We ran PBEsol on r2SCAN geometries on Ni_i in amorphous Hf₂Si₂O₅N₂ (lowest-energy site per supercell, averaged over supercells) (remark: not checked against measurements; a learned potential made the glass; charge or spin leaves the guest in some cells; inside a band) and found that its transition level ε(3+/2+) measured from the VBM is -0.17 eV.
When Be on Si's site next to Mg on Si's site in 4H-SiC [P63mc] (4H polytype, charge 0, spin 1, on the hexagonal site of Si and the hexagonal site of Si, about C1 symmetry, nucleus: C with 4 Si at 1.88 to 1.90 Å, 2.91 Å from the atom with the most spin) is calculated with HSE06 hybrid DFT (remark: may be spin-contaminated), the isotropic ¹³C hyperfine coupling constant is 5.65 MHz, the axial component b of the carbon-13 hyperfine tensor (A∥ = a + 2b) is 4.95 MHz, the Voronoi spin population of the atom is 0.084 electrons, the integrated s spin density inside the atomic PAW sphere is 0.003 electrons and the p-orbital spin population in the atom's PAW sphere is 0.052 electrons.
We ran PBEsol on HSE06 geometries on Sr on Hf's site next to Ta on Hf's site in monoclinic HfO2 [P21/c] (charge -2, spin 1/2, about C1 symmetry, nucleus: Hf with 7 O at 2.05 to 2.23 Å, 3.4 Å from the atom with the most spin) (remark: hardly checked against measurements for such a metal; the isotropic part lacks core polarization) and found that its A_iso(¹⁷⁷Hf) is 22.7 MHz and its axial part (A∥ − A_iso)/2 of the ¹⁷⁷Hf hyperfine tensor is -0.42 MHz.
We ran LC-ωPBE on a Ga dangling bond (backed by three N) near the interface of Si3N4 on the polar faces of Al0.25Ga0.75N (0.6 Å into the Al0.25Ga0.75N from interface 1, the metal face, (0001), of Al0.25Ga0.75N against Si3N4, total charge 0, reaction: Ga• + HF → Ga-F + H) (remark: one path at one site in one model; a carrier stays in the bands, so the reacting atoms have another charge; not checked against measurements) and found that its reaction energy from isolated reactants to isolated products is -0.44 eV.
When an I atom (in HfI3; bonded to Hf, and to Si of the surface; one of 2 alike) of reacted HfI4 (split into HfI3 (on Co and Si) and I (on Co and Si)) on bare CoSi2(111), ending in a Si-Co-Si trilayer (coverage 0.91 per nm²) is calculated with r2SCAN ΔSCF on r2SCAN+rVV10 geometries (remark: its lab check passed, but had no case like this; other products may be lower), the I 3d5/2 binding energy (referenced to the Fermi level, calibrated to one measured line) is 619.22 eV.
We ran LAK on r2SCAN geometries on an O atom (neighbours Zn at 1.97 Å (which has 4 O), Zn at 1.98 Å (4 O), Zn at 1.99 Å (4 O), In at 2.10 Å (5 O); 3.58 Å from the defect) at an O vacancy (charge +2; the missing O was bonded to 1 In and 2 Zn; nearest metals In at 2.1 Å, Zn at 2.3 Å, Zn at 2.4 Å, Zn at 3.1 Å and Zn at 3.1 Å) in non-crystalline In-Zn oxide of metal composition In:Zn = 1:5 (remark: such values missed their lab check; a learned potential made the glass) and found that its oxygen-17 quadrupolar coupling C_Q is 2.00 MHz and its asymmetry ηQ of the quadrupole coupling tensor is 0.70.
When an ordered monolayer of the phosphonic acid C6H7O3P (R-PO(OH)2 → RPO3* + H2, R = phenyl) on Al(111) (clean surface) (molecules packed at 4.84 per nm², 2 to a cell) is calculated with r2SCAN+rVV10 on rev-vdW-DF2 geometries (remark: not checked against measurements; a thicker slab binds a little more weakly; the molecules pull a cation off the surface, and may etch it), the energy of reaction per attached molecule starting from the unfunctionalised substrate and the gas (negative if downhill) is -4.32 eV.
We ran r2SCAN+rVV10 on the reaction Si-N + H2S → Si-SH + H-N of one molecule with one Si-N bond in Si₂N₂O in non-crystalline form (at one 1.72 Å bond picked for a low transition state, with the attacked Si bonded to 1 O and 3 N, and the leaving N to 3 Si at angles of 87° and 122° to the bond, at the transition state) (remark: a learned potential made the glass; the attacked bond doesn't fully break) and found that its atoms-in-molecules (AIM) charge on the Si undergoing attack is 3.08 e, its partial charge (Bader) on the leaving N is -2.10 e, its QTAIM charge of the molecule's S atom is -0.51 e and its transferred-H Bader charge is 0.46 e.
When a chlorine–hafnium defect pair (Cl_O–Hf_Zr) in baddeleyite (ZrO₂) (charge 0, spin 1/2, on the O site with 3 Zr at a mean 2.09 Å, about C1 symmetry, nucleus: Hf with 6 O at 2.03 to 2.34 Å and 1 Cl at 2.42 Å, part of the defect, 4.63 Å from the atom with the most spin) is calculated with PBEsol on HSE06 geometries (remark: hardly checked against measurements for such a metal; the isotropic part lacks core polarization), the A_iso(¹⁷⁷Hf) is 1.23 MHz and the axial part (A∥ − A_iso)/2 of the ¹⁷⁷Hf hyperfine tensor is 0.14 MHz.
We ran optB88-vdW//rev-vdW-DF2 on SiH₂I₂* on TaSi₂(101̄2) (Si-terminated) with 9.2 Cl per nm² pre-adsorbed (slab area 1.53 × 10⁻¹⁴ cm² per cell) (remark: the same calculation in rev-vdW-DF2 missed its lab check on clean surfaces; the surface itself rearranges; the layer rearranges into a lower form than its reference; it may split as it lands; an adsorbed state may be short-lived; may include a further rebuilding of the surface; the layer is metastable; it binds differently on the clean surface) and found that its ΔE_ads relative to the clean surface (positive = weaker adsorption) is 0.66 eV.
We ran r2SCAN meta-GGA on Ga on W's site in amorphous W36Si14N50 (mean over sites) (remark: not checked against measurements; a learned potential made the glass; the glass settled further at some sites) and found that its E_sub with μ_Ga and μ_W set to the bulk elements is 0.12 eV.
When the reaction Ru(EtCp)* → Ru(cyclo[C(CHCH3)CHCHCHCH])* + H* on Ru(0001) is calculated with harmonic transition-state theory on optB88-vdW//rev-vdW-DF2 (remark: the same calculation in rev-vdW-DF2 missed its lab check on barriers; an adsorbate's ring lies on the surface, and has nearly left its metal), the log₁₀(k_−1/s⁻¹), reverse step, per site with θ = 1 for each reacting adsorbate, T = 300 °C is 6.8.
When an Al vacancy near the interface of Al2O3 on Al0.25Ga0.75N(0001) (6.0 Å into the Al0.25Ga0.75N from interface 1, the Ga face, (0001), of Al0.25Ga0.75N against Al2O3, at a site bonded to 4 N) is calculated with HSE06 hybrid DFT (remark: one site in one model; the defect moves or rebonds away from this site; this method missed its lab check), the defect transition level above the valence band of Al₀.₂₅Ga₀.₇₅N for charge +4 → +3, without lattice relaxation after the transition is 0.89 eV, the reorganisation energy released in charge state +3 after vertical charge transition from +4 is 0.72 eV, the defect transition level above the valence band of Al₀.₂₅Ga₀.₇₅N for charge +3 → +4, without lattice relaxation after the transition is -0.56 eV, the reorganisation energy released in charge state +4 after vertical charge transition from +3 is 0.72 eV and the mass-weighted atomic displacement on charge capture or emission, ΔQ (+4/+3) is 1.8 amu^½ Å.
When a Sb atom (in C6H18SbSi2Zn; bonded to Zn and 2 Si) of the adsorbed product of the step O-ZnCl* + Sb(SiMe3)3 → O-Zn(Sb(SiMe3)2)* + SiMe3Cl (earlier: ZnCl2 binds at O-H and loses Cl as HCl) on (101) surface of α-cristobalite SiO₂ with a single-silanol density of 4.9 nm⁻² (adsorbed at a surface density of 0.61 × 10¹⁴ per cm²) is calculated with r2SCAN ΔSCF on r2SCAN+rVV10 geometries (remark: not checked against measurements; the product may have lower forms), the core-level Sb 3d5/2 binding-energy shift (relative to Sb bonded to 3 Si in gaseous Sb(SiMe3)3) is 0.25 eV, the initial-state part of the Sb 3d5/2 shift (relative to Sb bonded to 3 Si in gaseous Sb(SiMe3)3) is 0.82 eV and the final-state (screening) part of the Sb 3d5/2 shift (relative to Sb bonded to 3 Si in gaseous Sb(SiMe3)3) is -0.57 eV.
When a magnesium-vacancy complex (Mg_C–V_C) in cubic C [Fd3̄m, #227] (charge -1, spin 3/2, about C2h symmetry, nucleus: C with 3 C at 1.50 to 1.51 Å and 1 Mg at 2.06 Å, 2.77 Å from the atom with the most spin, mean of 2 alike) is calculated with r2SCAN on HSE06 geometries (remark: the ground state is unsure), the Voronoi spin population of the atom is 0.236 electrons.
We ran HISS on a bismuth–carbon defect pair (Bi_Ge–C_Ge) in alpha-Ge (spin magnetic moments of 1 and 0 μB in charge states 0 and -1, respectively) (remark: this method missed its lab check) and found that its transition level ε(0/−) measured from the VBM is 0.91 eV and its transition level ε(0/−) measured down from the CBM is 0.15 eV.
We ran DD-r2SCAN on Ge migration by the interstitial mechanism in cubic Sc2O3 [Ia-3] (path: the lowest for long-range travel, charge +4) (remark: not checked against measurements) and found that its lowest eigenvalue of the saddle-point elastic dipole tensor relative to the orientation-averaged ground state (positive for lattice expansion) is -8.2 eV, its middle principal value of the elastic dipole difference between the transition state and the orientational average of the ground state, positive for expansion is 7.6 eV and its largest eigenvalue of ΔPij = Pij(saddle) − ⟨Pij(ground state)⟩ averaged over orientations (positive for lattice expansion) is 20.8 eV.
When an ordered monolayer of the carboxylic acid C7H6O2 (R-COOH → RCOO* + ½ H2, R = phenyl) on Pt(111) (clean surface) (molecules packed at 3.75 per nm², 1 to a cell) is calculated with r2SCAN+rVV10 on rev-vdW-DF2 geometries (remark: not checked against measurements), the energy of reaction per attached molecule starting from the unfunctionalised substrate and the gas (negative if downhill) is -0.68 eV and the work function Φ of the uncoated substrate is 5.85 eV.
When Al–N bond cleavage in AlCl₂(H₂O)-NH₂ (a cluster model of AlN) by HBr in aqueous solution (3 extra explicit H2O, [preassociated etchant] = 1 M, via initial coordination of the entering group to the metal) is calculated with LC-ωPBE-D3(BJ)/SMD//B3LYP-D4 (remark: this method missed its lab check; the change with temperature is unreliable; the metal has fewer neighbors than in many solids, so may react far more easily than its film; the metal may hold too few waters; ωB97M-V's barriers on metals are below measured ones), the common logarithm of the transition-state theory (TST) rate per bond per second with 1 molar pre-associated etchant at 80 °C is -0.9.
We ran r2SCAN+rVV10 on monoclinic (P21/c) ZrO2 with Mg on 6.25% of the cation sites and Mo on 6.25% of the cation sites (stress-free, one quasi-random Zr28Mg2Mo2O64 cell) and found that its mean Born dynamical charge of Mg is 2.40 e, its mean Born dynamical charge of Zr is 5.33 e, its mean Born dynamical charge of Mo is 6.58 e and its mean Born dynamical charge of O is -2.61 e.
When tin as a solute on the (110) face of cubic W [Im3̄m, #229] (one terrace-adsorbed Sn atom per 8.2 Å of ledge, on an unreconstructed vicinal (5 4 1̄) face with ledges along [11̄1] and terraces 11.6 Å across) is calculated with GGA-PBEsol (remark: converged only to about 0.04 eV), the ΔΦ relative to the clean surface is -0.07 eV.
We ran optB88-vdW//rev-vdW-DF2 on the reaction H₂* → 2 H* on Al/Co-terminated CoAl(110) precovered with 7.7 CH₃ per nm² (slab area 0.91 × 10⁻¹⁴ cm² per cell) (remark: the same calculation in rev-vdW-DF2 missed its lab check on clean surfaces' barriers; it may split as it lands) and found that its ETS − EIS, with the adsorbed reactant as initial state is 1.29 eV.
We ran RPBE//rev-vdW-DF2 on SiH₃CH₃ on Ni/Si-terminated NiSi(111) with 1.9 dmap nm⁻² preadsorbed (1.54 nm² cell, dmap: 1-dimethylamino-2-propoxide) (remark: the same calculation in rev-vdW-DF2 missed its lab check on clean surfaces; an adsorbed state may be short-lived; the layer has a lower arrangement that the search missed; the clean surface's cell may differ in width) and found that its ΔE_ads relative to the clean surface (positive = weaker adsorption) is 0.13 eV.
We ran optB88-vdW//rev-vdW-DF2 on the AlBr₂Cl* → AlBr₂* + Cl* step on Al-terminated D0₂₃-ZrAl₃(110) (remark: this method puts whole depositions too far uphill) and found that its ΔE_rxn (species adsorbed separately) is -0.04 eV.